Simulation summary

* P42/nmc HfO2 containing 3.12% uncompensated V_O per O site, epitaxially constrained to the polar phase's -2% biaxially strained (001) plane, in its own most stable orientation, Hf32O62 cell: HSE06 on r2SCAN+rVV10 geometries (remark: the same calculation in r2SCAN+rVV10 missed its lab check) energy relative to the polar orthorhombic Pca2_1 film 53.4 meV per formula unit